{"formula": "CsCl2", "sg": "I4/mmm", "case": "K incorporated on the Cs sublattice, 1/10 substitution", "xc": "r²SCAN", "theoretical widest gap near the Fermi level [eV]": 2.705, "theoretical gap between filled and empty levels [eV]": 2.705}
{"formula": "InSbSSe2", "case": "free-standing 2D crystal", "xc": "HSE", "theoretical widest gap near the Fermi level [eV]": 1.312, "theoretical gap between filled and empty levels [eV]": 1.312}
{"formula": "Ga3PAs2", "sg": "C222", "case": "neutral As monovacancy (site 1 of 3), supercell size: 24 atoms", "xc": "HSE", "theoretical widest gap near the Fermi level [eV]": 0.405, "theoretical gap between filled and empty levels [eV]": 0.000}
{"formula": "CaSeO3", "sg": "P21/c", "case": "In substituting for Se, 1 in 8", "xc": "HSE", "theoretical widest gap near the Fermi level [eV]": 2.753, "theoretical gap between filled and empty levels [eV]": 2.341, "net spin moment of the cell [μB]": 1, "largest spin moment on one atom [μB]": 0.403}